r2SCAN ΔSCF on r2SCAN+rVV10 geometries predicts that a surface O atom (bonded to Ga and In, and to Sn of the adsorbate; 1.2 Å below the adsorbate-free surface's top heavy atom) beside the adsorbed product of the step O-SnMe3* + H2O → O-SnMe2(OH)* + CH4 (earlier: SnMe4 binds at O-H and loses Me as CH4) on a-InGaZnO4 (6.9 OH/nm²) (coverage 0.86 per nm²) (remark: its lab check passed, but had no case like this; one small patch, and a learned potential made the glass; the surface is metastable, as it has a lower form; the product may have lower forms) has a core-level O 1s binding energy (from the vacuum level of the adsorbate-free surface, calibrated to one measured line) of 535.86 eV, a core-level O 1s binding-energy shift (relative to the substrate's own line) of 1.31 eV, an initial-state part of the O 1s shift (relative to the substrate's own line) of 0.98 eV and a final-state (screening) part of the O 1s shift (relative to the substrate's own line) of 0.33 eV.

RPBE ΔSCF on r2SCAN+rVV10 geometries gives a surface O atom (bonded to 3 W, and to Si of the adsorbate; 0.3 Å above the adsorbate-free surface's top heavy atom) beside the adsorbed product of the step SiMe3(NMe2) → SiMe3* + NMe2* on p(2×1)-O/W(110) (0.5 ML, threefold hollow) (coverage 0.88 per nm²) (remark: its lab check passed, but had no case like this; the product may have lower forms) a core-level O 1s binding energy (from the Fermi level, calibrated to one measured line) of 531.73 eV.

r2SCAN ΔSCF on r2SCAN+rVV10 geometries gives a surface O atom (bonded to 2 Hf, and to Hf of the adsorbate; 0.1 Å above the adsorbate-free surface's top heavy atom) beside intact adsorbed HfCl4 on pristine monoclinic HfO2(001) (coverage 0.95 per nm²) (remark: its lab check passed, but had no case like this; the surface is metastable, as it has a lower form; partly dissociated, with a bond stretched by over 18%; a bond of the surface opens) a core-level O 1s binding energy (from the vacuum level of the adsorbate-free surface, calibrated to one measured line) of 535.59 eV, a core-level O 1s binding-energy shift (relative to the substrate's own line) of -0.45 eV, an initial-state part of the O 1s shift (relative to the substrate's own line) of -0.43 eV and a final-state (screening) part of the O 1s shift (relative to the substrate's own line) of -0.02 eV.

r2SCAN ΔSCF on r2SCAN+rVV10 geometries predicts that an O atom (in H2O; bonded to 2 H, and to Al of the surface; donating 2 H bonds to O) of reacted OH (turned into H2O (with H from the slab, on Al)) on a-Al2O3 (7.2 OH/nm²) (coverage 0.90 per nm²) (remark: its lab check passed, but had no case like this; one small patch, and a learned potential made the glass; the surface is metastable, as it has a lower form; other products may be lower) has a core-level O 1s binding energy (from the vacuum level of the adsorbate-free surface, calibrated to one measured line) of 538.03 eV, a core-level O 1s binding-energy shift (relative to the substrate's own line) of 2.00 eV, an initial-state part of the O 1s shift (relative to the substrate's own line) of 1.02 eV and a final-state (screening) part of the O 1s shift (relative to the substrate's own line) of 0.98 eV.

LAK ΔSCF on r2SCAN geometries gives an O atom (bonded to 2 Si at 1.61 to 1.65 Å with an angle of 144°; 2.7 Å from the defect's centre; 4.7 Å into the amorphous SiO2 from the electrode's outer plane) at N on O's site (2.1 Å into the amorphous SiO2 from the electrode's outer plane) in a stack of amorphous HfO2 and amorphous SiO2 between TiN(001) electrodes with 1.7 more O per nm² (remark: atoms' shifts narrowly missed their lab check; one small model of the interface; the stack has a lower, rebuilt form; the oxide's binding energies are probably too high) a core-level O 1s binding energy (from the Fermi level, calibrated to one measured line) of 532.22 eV.

r2SCAN ΔSCF on r2SCAN+rVV10 geometries gives an O atom (bonded to C and Si of the surface) of adsorbed atomic O on H-terminated 4H-SiC(000-1) (one H per surface C) (coverage 1.02 per nm²) (remark: at best metastable, as a reacted form is lower; a bond of the surface opens) a core-level O 1s binding energy (from the vacuum level of the adsorbate-free surface, calibrated to one measured line) of 534.64 eV.

r2SCAN ΔSCF on r2SCAN+rVV10 geometries predicts that a surface O atom (bonded to 2 Ru, and to Ti of the adsorbate; 0.4 Å above the adsorbate-free surface's top heavy atom) beside intact adsorbed TiF4 on Ru(0001), with a quarter layer of O in hcp hollows (2×2) (coverage 0.99 per nm²) (remark: its lab check passed, but had no case like this; a bond of the surface opens) has a core-level O 1s binding energy (from the Fermi level, calibrated to one measured line) of 530.04 eV.

HSE06 ΔSCF on r2SCAN+rVV10 geometries predicts that a surface O atom (bonded to 2 Si, and to Zr of the adsorbate; 0.7 Å below the adsorbate-free surface's top heavy atom) beside intact adsorbed Zr(NMe2)4 on dehydrated amorphous SiO2 surface exposing strained silicon atoms and bearing 1.4 free OH groups per square nanometer (coverage 0.69 per nm²) (remark: its lab check passed, but had no case like this; one small patch, and a learned potential made the glass; the surface is metastable, as it has a lower form) has a core-level O 1s binding energy (from the vacuum level of the adsorbate-free surface, calibrated to one measured line) of 536.99 eV and a core-level O 1s binding-energy shift (relative to the substrate's own line) of -1.17 eV.

RPBE ΔSCF on r2SCAN+rVV10 geometries predicts that an O atom (in C12H10Co2O6; bonded to C, and to 2 Al of the surface; one of 2 alike) of reacted dicobalt hexacarbonyl tert-butylacetylene (rearranged) on pristine Al(111) (coverage 0.91 per nm²) (remark: its lab check passed, but had no case like this; other products may be lower) has a core-level O 1s binding energy (from the Fermi level, calibrated to one measured line) of 532.18 eV.

r2SCAN ΔSCF on r2SCAN+rVV10 geometries predicts that an O atom (bonded to 3 Ta of the surface; one of 3 alike) of reacted O3 (split into 3 × O (on Ta)) on pristine Ta(110) (coverage 0.81 per nm²) (remark: other products may be lower) has a core-level O 1s binding energy (from the Fermi level, calibrated to one measured line) of 530.53 eV.

r2SCAN ΔSCF on r2SCAN+rVV10 geometries predicts that a surface O atom (bonded to Ta, and to Ti of the adsorbate; 1.0 Å below the adsorbate-free surface's top heavy atom) beside the adsorbed product of the step O-H* + O-Ti(NMe2)3* → (O)2Ti(NMe2)2* + HNMe2 (earlier: Ti(NMe2)4 binds at O-H and loses NMe2 as HNMe2) on amorphous Ta2O5 with 4.7 OH per nm² (coverage 0.79 per nm²) (remark: its lab check passed, but had no case like this; one small patch, and a learned potential made the glass; the surface is metastable, as it has a lower form; the product may have lower forms) has a core-level O 1s binding energy (from the vacuum level of the adsorbate-free surface, calibrated to one measured line) of 534.45 eV, a core-level O 1s binding-energy shift (relative to the substrate's own line) of -0.78 eV, an initial-state part of the O 1s shift (relative to the substrate's own line) of -0.68 eV and a final-state (screening) part of the O 1s shift (relative to the substrate's own line) of -0.10 eV.

PBEsol ΔSCF on r2SCAN geometries predicts that an O atom (bonded to 2 Ti at 1.92 to 1.94 Å and 1 Hf at 2.10 Å; bonded to the added Ti; 2.0 Å into the monoclinic HfO2(010) from the electrode's outer plane) at Ti on Hf's site (2.9 Å into the monoclinic HfO2(010) from the electrode's outer plane) in a stack of monoclinic HfO2(010) between TiN(001) electrodes with 7.5 more O per nm² (remark: atoms' shifts narrowly missed their lab check; one small model of the interface; the oxide's binding energies are probably too high) has a core-level O 1s binding energy (from the Fermi level, calibrated to one measured line) of 530.12 eV.